formula & system & method & remark & adsorption energy before reaction (negative if bound) [eV] & reaction energy (from the separated reactants to the product) [eV] \\
\hline
Cl-Si(100) surface (2×1, 1 Cl on each dimer atom) & etch step (*Si)2(*SiCl)CCl + HCl(g) → (*Si)2CHCl + *SiCl2 (HCl breaking the C-Si dimer bond; C in place of the reacting Si atom), 1.18 nm² surface cell & HSE06-D3(BJ)//r2SCAN+rVV10 & not checked against measurements & -0.16 & -1.43 \\